Within r2SCAN+D3(BJ), La3Zn2Ga (Cmmm) is found to have a formation energy of -0.42 eV/atom.

MnFe3CoNi (P4mm) was studied in PBEsol (remark: doubtful), where its formation energy equals 0.01 eV/atom.

Li6Ba4TaNbN8 (C2) was studied in MS0 (remark: doubtful: it includes the strain energy of another functional's geometry), where its formation energy equals -0.95 eV/atom.

Within r2SCAN, Pb6Sn2TeS3Se4 (Cm) is found to have a formation energy of -0.58 eV/atom.

Within r2SCAN, CuAsTe3 (Cmc21) is found to have a formation energy of 0.02 eV/atom.

Within r2SCAN, LiFeTi2O6 (R3) (remark: not the ground state) is found to have a formation energy of -2.76 eV/atom.

Within optPBE-vdW, Zr3Te2Se (R32) is found to have a formation energy of -1.00 eV/atom.

In experiments on ZnSnAs2 (I-42d), the formation enthalpy is -58.6 kJ/mol. chalcopyrite zinc tin arsenide was studied in LDA, where its formation energy equals -0.09 eV/atom.

Zr2CoPt (Pmc21) was studied in AM05 (remark: doubtful: it includes the strain energy of another functional's geometry), where its formation energy equals -0.69 eV/atom.

Within PET-OMat-S (machine-learned potential), PtCo5Al6 (Cmmm) is found to have a formation energy of -0.65 eV/atom.

Within PBEsol, Zr2TiVN4 (R3m) is found to have a formation energy of -1.67 eV/atom.

Experimentally, V2O5 (Pmmn) has a formation enthalpy of -1551.3 kJ/mol (298 K). B-V2O5 (C2/c) was studied in SCAN+rVV10 (remark: doubtful: it includes the strain energy of another functional's geometry), where its formation energy equals -2.54 eV/atom.

Sr2PtSn6 (P-3m1) was studied in HSE06 (remark: doubtful: it includes the strain energy of another functional's geometry), where its formation energy equals -0.50 eV/atom.

Within HSE06, V10Mn (C2/m) (remark: doubtful: it includes the strain energy of another functional's geometry) is found to have a formation energy of 0.09 eV/atom.

A sheet of WReSe2S2 was studied in PET-OMat-S (machine-learned potential), where its formation energy equals -0.49 eV/atom.

Within PBEsol, Ru2CoAl2 (I4/mmm) is found to have a formation energy of -0.21 eV/atom.

Within PBEsol, Zr4V8W4CN7 (Fmm2) is found to have a formation energy of -0.80 eV/atom.

Within LDA, RuFeP4 (P2/m) (remark: doubtful: it includes the strain energy of another functional's geometry) is found to have a formation energy of -0.69 eV/atom.

Mn9SiGe2 (P-3m1) was studied in PBEsol, where its formation energy equals -0.12 eV/atom.

Ti2WCu4Al (P21/m) was studied in HSE06 (remark: doubtful: it includes the strain energy of another functional's geometry), where its formation energy equals 0.01 eV/atom.

Within rev-vdW-DF2, Ge3As2P (C2/m) is found to have a formation energy of -0.02 eV/atom.

Y3Cu (P4/mmm) was studied in MACE-MPA-0 (machine-learned potential), where its formation energy equals -0.09 eV/atom.

TiSnSi2O8 (Pmmm) was studied in revTPSS, where its formation energy equals -2.36 eV/atom.

Sc2Cu2Zn (P4/mbm) was studied in mBEEF (remark: doubtful: it includes the strain energy of another functional's geometry), where its formation energy equals -0.32 eV/atom.